Computed values

When the (010) surface plane of titanium tantalum silicide (TiTaSi4) (Amm2) (t_film = 7.1 Å) is calculated with AM05, the DOS within ~0.2 eV of E_F is 0.454 states/eV per atom.